[r2SCAN+D3(BJ)-ATM] MgZnSe2 (Cm), neutral Zn vacancy (site 3 of 3), 24-atom cell: calculated largest energy gap near the Fermi level = 1.988 eV, calculated E_LUMO − E_HOMO = 0.000 eV
[PBEsol] Zn7Al (P-6m2): N(E) within ~0.4 eV of EF = 0.242 states/eV per atom
[PBEsol] ZrTi4N2 (R-3m), Fe substituting for Ti (site 2 of 2), 1 in 16: N(E) within ~0.4 eV of EF = 0.885 states/eV per atom, spin polarization near the Fermi level = -2.87 %, net spin magnetisation per cell = 0.638 Bohr magnetons, maximum spin magnetic moment on a single atom = 1.156 Bohr magnetons
[vdW-DF] Ba2InO3Cl (P4/nmm), (100) surface, 6.3 Å film: calculated bandgap = 1.44 eV
[PET-OMat-S (machine-learned potential)] (0 0 1)-oriented BaCaSb surface (P4/nmm, tetragonal), 17.6 Å thick film: specific surface energy = 0.15 J m-2
[r2SCAN] (10-11)-oriented calcium titanate surface (R-3, rhombohedral), 8.7 Å thick film: E_vac − E_VBM = 5.11 eV
[HSE12s] TiVCrMn (P4mm): average Fermi velocity = 4.465 10⁵ m/s
[HSE06] LaBiO4 (I4_1/a, tetragonal): heat of formation = -2.03 eV per atom
[AM05] Al3BP3As (Pmm2, orthorhombic), Sb substitutional on As, site fraction 1/4 (remark: doubtful: it includes the strain energy of another functional's geometry): substitutional energy = 1.29 eV
[TASK] AuCu4In (F-43m, cubic): N(E) within ~0.4 eV of EF = 0.303 states/eV per atom
[r2SCAN] Y8C3NS4 (R-3m, rhombohedral), Cl substitutional on S (site 2 of 2), site fraction 1/8 (remark: doubtful): substitutional energy = 0.73 eV
[r2SCAN+D3(BJ)] corundum-type indium sulfide, As substitutional on S, site fraction 1/18: calculated largest energy gap near the Fermi level = 0.202 eV, calculated E_LUMO − E_HOMO = 0.202 eV [experiment: undoped In2S3 (β, I41/amd): band gap = 2.0 eV]
[HSEsol] Cd6SnO8 (Fm-3m, cubic): calculated bandgap = 1.28 eV
[SevenNet-0 (machine-learned potential)] (1 1 0)-oriented Co2ZnAl3 surface (P4/mmm, tetragonal), 8.1 Å thick film: specific surface energy = 1.50 J m-2
[PBEsol] (11-20)-oriented MgZn3S3Se surface (P3m1, trigonal), 9.7 Å thick film: electron affinity (EA) = 3.55 eV
[PBEsol] Zr4MoIn3 (P4/mmm), neutral In vacancy (12-fold site), 32-atom cell, from the pure elements: energy of formation = 2.08 eV
[HSEsol] MgSc2Au4In, (11-20) thin film, slab thickness ca. 12 Å, Miller indices {110} in the underlying cubic lattice, Ga substitution at the outermost In positions: N(E) within ~0.2 eV of EF = 0.396 states/eV per atom
[LDA] RbLaS2 (R-3m, rhombohedral), neutral vacant S site, calculated in a cell of 28 atoms (remark: doubtful: the moment doesn't fit the electron count, so bands are partly filled on this k-mesh): net spin magnetisation per cell = 0.750 Bohr magnetons, maximum spin magnetic moment on a single atom = 0.042 Bohr magnetons
[r2SCAN] Sr3Mg2Cu2As4 (P-3m1, trigonal), In substitutional on Mg, 12.5% In substitution: unit cell dimension a = 4.317 Å, c-axis lattice parameter = 16.04 Å, average distance from the dopant site to its 4 nearest neighbors = 2.691 Å, per-atom volume change ΔV/V0 = 0.371 %
[LDA] VSe2H, neutral vacant H site in a sheet, 48-atom supercell, referenced to the pure elements (remark: doubtful: it includes the strain energy of another functional's geometry): energy of formation = 0.52 eV
[r2SCAN+D3(BJ)-ATM] Sr2Mg6Zn3 (P-62m), (10-10) surface, 7.4 Å film (remark: doubtful: it includes the strain energy of another functional's geometry): specific surface energy = 0.81 J m-2
[mBEEF] V5Al (C2/m, monoclinic), Ta substitutional on vanadium (site 2 of 3), site fraction 1/20: N(E) within ~0.4 eV of EF = 1.057 states/eV per atom
[r2SCAN] (1 1 0)-oriented Hf4ZrC2N3 surface (I4mm, tetragonal), 4.6 Å thick film (remark: doubtful): vacuum work function = 2.98 eV
[r2SCAN+SOC] Rh5In7 (I4mm, tetragonal), neutral vacant Rh site (10-fold site), 36-atom host supercell, Rh-rich regime (remark: doubtful: it includes the strain energy of another functional's geometry): energy of formation = 1.04 eV
[AM05] CuInSn2 (P4/mmm, tetragonal) (remark: doubtful): average Fermi velocity = 9.579 10⁵ m/s
[OFR2] (1 1 0)-oriented RhPd5 surface (P4/mmm, tetragonal), 7.7 Å thick film (remark: doubtful: it includes the strain energy of another functional's geometry): specific surface energy = 1.96 J m-2
[r2SCAN] (1 0 0)-oriented Fe4Co3Pd surface (I4/mmm, tetragonal), 9.6 Å thick film: N(E) within ~0.2 eV of EF = 0.602 states/eV per atom, spin polarization near the Fermi level = -59.95 %, maximum spin magnetic moment on a single atom = 3.284 Bohr magnetons
[MACE-MPA-0 (machine-learned potential)] Sc4Ni6Sn3Ge (Pm, monoclinic): bulk modulus B0 = 117 GPa
[PBEsol] (11-20)-oriented CaMg2PBi surface (P3m1, trigonal), 6.7 Å thick film: E_vac − E_VBM = 4.41 eV
[LDA] 3R-silver indium oxide, Bi substitutional on Ag, site fraction 1/7 (remark: doubtful: the moment doesn't fit the electron count, so bands are partly filled on this k-mesh): net spin magnetisation per cell = 1.451 Bohr magnetons, maximum spin magnetic moment on a single atom = 0.803 Bohr magnetons
[MVS] BaSiP2O8 (C2/m, monoclinic), Mo substitutional on Si, site fraction 1/4: net spin magnetisation per cell = 2.014 Bohr magnetons, maximum spin magnetic moment on a single atom = 1.727 Bohr magnetons
[r2SCAN+SOC] (1 0 0)-oriented HfZrN2O surface (I4mm, tetragonal), 4.0 Å thick film: electron affinity (EA) = 1.73 eV